Calculated properties

## CuCrO2 [R-3m]
harmonic phonons in HSE06 (as a correction to r2SCAN's, with PBEsol+U's Born charges) results
HSE06 maximum phonon frequency ω_max: 757 cm-1
one-dimensional root-mean-square displacement of oxygen at 0 K (HSE06): 0.0491 Å
average O force constant calculated with the HSE06 hybrid functional: 269 N/m
one-dimensional root-mean-square displacement of oxygen at 298 K (HSE06): 0.068 Å
HSE06 oxygen phonon band center: 516 cm-1

## pyrochlore Tm₂Mn₂O₇
r2SCAN, quasi-harmonic to first order results
direction-averaged linear expansion coefficient α_L(300 K) computed with the r2SCAN functional: 7.8 10⁻⁶/K
average linear thermal expansion coefficient from 300 to 1000 K calculated with r2SCAN: 9.2 10⁻⁶/K
average Grüneisen parameter at 300 K (r2SCAN): 1.76
r2SCAN thermal pressure coefficient at 300 K: 5.05 MPa/K

## chalcopyrite BeSiAs₂
AMSET without the carriers' screening of phonons (r2SCAN's bands fitted to HSE06's, with spin-orbit coupling) results
μ_e (AMSET, 900 K): 141 cm² V⁻¹ s⁻¹
maximum n-type power factor at 900 K (AMSET): 84.3 μW/(cm K²)
AMSET thermopower at n = 10¹⁹ cm⁻³ and T = 900 K: -450 μV/K
ZT at optimal n-type doping (T = 900 K, assumed κ_L): 2.59
electron drift mobility along the second-best axis at T = 900 K from AMSET: 134 cm² V⁻¹ s⁻¹
polar optical phonon scattering rate of electrons in the pure crystal at 900 K: 25.8 per ps

## CaPrSi3 [Cmcm]
r²SCAN results
formation energy from the elements: -0.6 eV/atom

## monoclinic K₃SbO₄ [P2/c, #13]
r2SCANh results
remark: without LO-TO splitting
ω_max(Γ): 651 cm-1

## monoclinic Ta₂NiAs [P2₁/m, #11]
r2SCAN+rVV10 results
bulk modulus: 231 GPa

## monoclinic LiVF₅ [C2/c, #15]
r2SCAN+U results
theoretical density: 2.96 g/cm³
energy above the convex hull of competing phases: 14 meV per atom

## cubic diamond (carbon), (111) surface plane
r²SCAN results
surface energy γ: 6.2 J/m^2
experimental value: surface energy 5.5 J/m² (diamond, (111) face, cleavage plane)

## hexagonal ScHfSn [P6₃/mmc, #194]
Meep, on r2SCAN results
wire-grid PER at 248 nm: 33.7 dB
TM transmittance of the wire-grid polarizer at 248 nm: 45 %

## TaGe2 [P6222]
r²SCAN results
theoretical density: 11.26 g/cm³
energy above the convex hull of competing phases: 26 meV per atom
cohesive energy: 5.44 eV/atom
DOS at the Fermi level: 0.39 per eV per atom
experimental value: density 11.28 g/cm³ (CrSi2 type, pycnometric)

## rhombohedral Li₈CeO₆ [R-3, #148]
HSE results
net spin moment: 0.0 Bohr magnetons per atom

## hexagonal Hf₄GaN₂(0001) [P6₃/mmc, #194]
r²SCAN results
vacuum work function: 4.5 eV

## monoclinic Ga₄TiO₈ [C2/m, #12]
r²SCAN results
average volume per atom: 11 Å3/atom

## Ba3Hf2O7 [I4/mmm]
r2SCAN+rVV10 results
theoretical density: 7.78 g/cm³
energy above the convex hull of competing phases: -1 meV per atom
cohesive energy: 6.92 eV/atom

## rhombohedral Nb₇Rh [R-3m, #166]
isotropic Eliashberg theory in r2SCAN results
T_c (iso. Eliashberg, r2SCAN, incl. any SOC correction): 1.0 K

## laitakarite (Bi₄Se₃), (0001) surface plane
r2SCAN+rVV10 results
surface energy γ: 0.2 J/m^2